DFT results

formula  space group  theory  remark  K_0 [GPa]
Ag2GeS2Se  Cmc21, No. 36  PET-OMat-S (machine-learned potential)  -  49
NbB2  R-3m  PBEsol  -  244
NaHg2AlS4  I-42m, No. 121  PBEsol  -  50
W3Pt6Co2Cu  Cmmm, No. 65  EAM (force field)  -  198
ScIr2In  Fm-3m, No. 225  r2SCAN  -  193
Ti3Rh2Ag  P4/mmm, No. 123  PBEsol  -  164
BAl3P3Sb  P3m1, No. 156  HSE06  -  83
Mo4S7Se  Cm  PET-MAD-S 1.6+D3(BJ) (machine-learned potential)  -  52
ZrAgAl  I4mm, No. 107  MACE-MPA-0 (machine-learned potential)  -  105
Zr6Ti4MgAg  I4/mmm, No. 139  PET-MAD-S 1.6 (machine-learned potential)  doubtful: it relaxed to a cell whose proportions differ from the given one's by over 8%  77
Ti2TaRh3  P4/mmm, No. 123  PBEsol  -  228
BaIr2Cd  R-3m  PBEsol  -  88